Simulation summary

CH₂CHCH₂O* → CH₂CHCHO* + H* on Ru(0001) / r²SCAN+rVV10//rev-vdW-DF2 (remark: the same calculation in rev-vdW-DF2 missed its lab check) / intrinsic activation energy of the surface step, from the adsorbed reactant: 0.49 eV
Mo(PF₂)(PF₃)₂(a) → Mo(PF₃)₂(a) + PF₂(a) on the molybdenum (110) surface / rev-vdW-DF2 (remark: this method missed its lab check) / intrinsic activation energy of the surface step, from the adsorbed reactant: 0.47 eV
fragmentation of surface-bound SiBr₂N(CH₃)₂ into surface-bound N(CH₃)₂ and SiBr₂ on the silicon-terminated (10-11) face of MoSi₂ in its hexagonal form / RPBE//rev-vdW-DF2 (remark: the saddle has no imaginary mode on a rigid slab; the barrier may be too low, as DFT didn't follow the whole path) / intrinsic activation energy of the surface step, from the adsorbed reactant: 0.42 eV
HF(ads) → F(ads) + H(ads) on Rh(111) with 13.9 F atoms per nm² preadsorbed, 1.01 nm² cell / rev-vdW-DF2 (remark: this method missed its lab check on clean surfaces' barriers; an adsorbed state may be short-lived; the reactant is unbound in this method, so this means little; the top lies below the separated reactants or products) / intrinsic activation energy of the surface step, from the adsorbed reactant: 2.10 eV
the reaction H2* → 2 H* on Ir(111) precovered with 23.3 B per nm², 1.03 nm² cell / RPBE//rev-vdW-DF2 (remark: the search may have missed a lower arrangement of the layer) / intrinsic activation energy of the surface step, from the adsorbed reactant: 0.32 eV / reverse reaction barrier with respect to separately adsorbed products: 1.67 eV / energy of the activated complex relative to the reactant in the gas phase: 0.35 eV